Computed values

When C15 MgZn2 (Fd-3m) (started as Fd-3m) is calculated with PET-OMAD-S (machine-learned potential), the energy relative to the P63/mmc structure is 10.27 meV/atom.
We ran PET-OMAD-S (machine-learned potential) on HfN (F-43m) and found that its energy relative to the P63/mmc structure is 305.3 meV/atom.
When c-boron nitride is calculated with PET-OMAD-S (machine-learned potential) (remark: doubtful: it includes the strain energy of another functional's geometry), the energy relative to the P63/mmc structure is -38.28 meV/atom.
When carbon (C) (No. 166) (input structure: variant 2 in space group R-3m) is calculated with GFN1-xTB (tight binding), the energy relative to the P63/mmc structure is 3.43 meV/atom.
We ran optB86b-vdW on cubic BaZrO3 (Pm-3m) (started as Pm-3m) (remark: doubtful: it includes the strain energy of another functional's geometry) and found that its energy relative to the P63/mmc structure is -66.81 meV/atom.
When disodium disulfide (NaS) (No. 221) is calculated with DFT (PBE) (remark: doubtful: it includes the strain energy of another functional's geometry), the energy relative to the P63/mmc structure is 374.8 meV/atom.
We ran DFT-LDA on AlN (P63/mmc) (started as NiAs type) (remark: doubtful: it includes the strain energy of another functional's geometry) and found that its energy relative to the P63/mmc structure is 173.7 meV/atom.
When AgCuN (P-6m2) is calculated with RPBE (remark: doubtful: it includes the strain energy of another functional's geometry), the energy relative to the P63/mmc structure is -162.8 meV/atom.
We ran DFT-LDA on γ-InSe (R3m) (remark: doubtful: it includes the strain energy of another functional's geometry) and found that its energy relative to the P63/mmc structure is -2.37 meV/atom.
When tetragonal ferrous telluride is calculated with WC (remark: doubtful: it includes the strain energy of another functional's geometry), the energy relative to the P63/mmc structure is -6.56 meV/atom.
When CuBr-IV (P4/nmm) is calculated with DFT-LDA, the energy relative to the P63/mmc structure is -53.67 meV/atom.
When InS (P63/mmc) (started as NiAs type) is calculated with PET-OMAD-S (machine-learned potential) (remark: doubtful: it includes the strain energy of another functional's geometry), the energy relative to the P63/mmc structure is 122.3 meV/atom.